formula; space group; method; atomic volume [Å³ per atom]
Ni2MgCa2O6; Amm2, no. 38; r2SCAN; 11.2